Computed values

compound	system	theory	remark	shift of the vacuum level by the adsorbate (relative to the adsorbate-free surface) [eV]
hydroxylated α-Al2O3(0001), with 15.3 bridging OH per nm²	reacted F2 (split into F (on O) and HF (with H from the slab, with no bond to the surface)), coverage 0.73 per nm²	r2SCAN on r2SCAN+rVV10 geometries	other products may be lower	0.78
hydroxylated monoclinic HfO2(-111), with 2.3 terminal OH and 2.3 bridging OH per nm²	reacted SiMe3(OMe) (split into C3H9Si (on O) and CH3O (on Hf)), coverage 0.76 per nm²	r2SCAN on r2SCAN+rVV10 geometries	other products may be lower	-0.54
α-cristobalite SiO2(101) surface with 4.9 single silanol groups per nm²	adsorbed product of the step O-SiCl3* + NH3 → O-SiCl2(NH2)* + HCl (earlier: SiCl4 binds at O-H and loses Cl as HCl), adsorbed at an areal density of 0.61/nm²	r2SCAN on r2SCAN+rVV10 geometries	the product may have lower forms	-0.18
amorphous InGaZnO4 surface at a coverage of 6.9 OH per nm²	intact adsorbed SiH3(NMe2), adsorbed at an areal density of 0.86/nm²	r2SCAN on r2SCAN+rVV10 geometries	one small patch, and a learned potential made the glass; the surface is metastable, as it has a lower form; partly dissociated, with a bond stretched by over 18%	-0.17
hydrogen-passivated Si(111) surface with one H per outermost Si atom	intact adsorbed RuO4, adsorbed at an areal density of 0.87/nm²	r2SCAN on r2SCAN+rVV10 geometries	at best metastable, as a reacted form is lower; a bond of the surface opens	0.48